[DFT-PBE] KScZr2O6 (P4/mmm) (remark: doubtful): hole mass (harmonic mean over directions) = 1.280 m_e
[optB88-vdW] ZrZnCu2S4 (I-42m) (remark: doubtful): hole mass (harmonic mean over directions) = 2.204 m_e
[DFT-PBE] KLiTa2O6 (R3), +2% uniaxial strain along [0001] (remark: doubtful): hole mass (harmonic mean over directions) = 1.789 m_e
[DFT (LDA)] BrF3 (Cmc21) (remark: doubtful: it relaxed to a cell whose proportions differ from the given one's by over 8%): hole mass (harmonic mean over directions) = 1.400 m_e
[mBJ] CdZnS2 (P3m1): hole mass (harmonic mean over directions) = 0.737 m_e
[PBE+D3(BJ)] MoSSe (Cm), +1% (100) biaxial strain: hole mass (harmonic mean over directions) = 0.781 m_e, energy relative to the unstrained cell = 2.608 meV/atom, mean in-plane stress, positive in tension = 2.401 GPa
[DFT-PBEsol] AgLiF2 (Cm) (remark: doubtful: the differences between the cells may be largely numerical noise or rounding): hole mass (harmonic mean over directions) = 3.342 m_e
[revPBE+D3] LiBO2 (P21/c), -0.75% uniaxial strain along [001] (remark: doubtful): hole mass (harmonic mean over directions) = 2.314 m_e
[PBEsol+U] HfZrGe2O8 (I-4), on the lattice of HfZrSi2O8 (remark: doubtful): hole mass (harmonic mean over directions) = 1.387 m_e
[DFT-r2SCAN] Ga3AlN4 (Amm2): hole mass (harmonic mean over directions) = 0.458 m_e
[r2SCAN+D3(BJ)] Sb2Se3 (Pnma): hole mass (harmonic mean over directions) = 0.419 m_e
[rVV10] Pb2SnGeF8 (P4mm): hole mass (harmonic mean over directions) = 3.413 m_e
[DFT (LDA)] lonsdaleite Si, +2.4% axial strain in the [0001] direction: hole mass (harmonic mean over directions) = 0.263 m_e, energy relative to the unstrained cell = 7.009 meV/atom, uniaxial stress, positive in tension = 4.710 GPa [measured: unstrained Si (Fd-3m): hole mass = 0.52 m_e (density-of-states, heavy and light bands, split-off band excluded)]
[DFT-PBEsol] LiPb2ReO6 (Fm-3m): hole mass (harmonic mean over directions) = 0.449 m_e
[MS2] H4MgO2BrCl (Cm), at the lattice parameters of H4MnO2BrCl (remark: doubtful): hole mass (harmonic mean over directions) = 1.607 m_e
[mBJ] AlGa3In2P6 (Cm): hole mass (harmonic mean over directions) = 0.377 m_e
[LAK] Ba3HfTi2O9 (P4mm): hole mass (harmonic mean over directions) = 1.242 m_e
[DFT-PBEsol] Bi2Co2NbSc (R3m) (remark: doubtful): hole mass (harmonic mean over directions) = 1.017 m_e
[DFT-r2SCAN] TiHfO4 (P-4m2) (remark: doubtful): hole mass (harmonic mean over directions) = 1.602 m_e
[DFT (LDA)] SbSI (Pnma), +2.25% axial strain in the [001] direction: hole mass (harmonic mean over directions) = 0.544 m_e
[DFT-PBEsol] cubic CdS (F-43m), +0.75% (110) biaxial strain: hole mass (harmonic mean over directions) = 0.269 m_e, energy relative to the unstrained cell = 0.573 meV/atom, mean in-plane stress, positive in tension = 0.683 GPa [measured: unstrained CdS (P63mc): hole mass = 0.8 m_e (300 K)]
[DFT-PBEsol] MgZnO2 (P3m1): hole mass (harmonic mean over directions) = 0.802 m_e
[DFT (LDA)] ZrSi2O6 (C222), at 1.5 gigapascals (remark: doubtful): hole mass (harmonic mean over directions) = 1.764 m_e
[DFT-PBEsol] RbNaO (P4/nmm): hole mass (harmonic mean over directions) = 2.837 m_e
[DFT-PBE] AlGaInP3 (Cc): hole mass (harmonic mean over directions) = 0.238 m_e, energy relative to the Cm order with 71% unlike pairs = -0.880 meV/atom
[DFT-r2SCAN] Ti2SnPb3O9 (Cmmm), at 4.5 gigapascals (remark: doubtful): hole mass (harmonic mean over directions) = 0.513 m_e
[DFT-PBEsol] SnTiSr2O6 (Fm-3m), +2% (001) biaxial strain (remark: doubtful): hole mass (harmonic mean over directions) = 1.131 m_e
[DFT-r2SCAN] Pb2ZrTiO6 (Imm2), +1.5% shear strain between [001] and [010]: hole mass (harmonic mean over directions) = 0.579 m_e, energy relative to the unstrained cell = -0.195 meV/atom, shear stress = 0.454 GPa
[DFT-PBEsol] Ti3GeO8 (Pm), +2% uniaxial strain along [010], other dimensions held: hole mass (harmonic mean over directions) = 2.462 m_e, energy relative to the unstrained cell = 3.096 meV/atom, uniaxial stress, positive in tension = 3.528 GPa
[rVV10] Y2Ge2Te5 (P-3m1): hole mass (harmonic mean over directions) = 1.234 m_e, shear modulus (Hill average) = 19.29 GPa, Young's modulus (Hill average) = 48.59 GPa, elastic constant C11 = 69.02 GPa, elastic constant C12 = 17.87 GPa
[PBE+D3(BJ)] ZnCdMgSe3 (P3m1): hole mass (harmonic mean over directions) = 0.294 m_e
[DFT-PBE] AlGa2InO6 (Cm), at 12 gigapascals (remark: doubtful): hole mass (harmonic mean over directions) = 3.073 m_e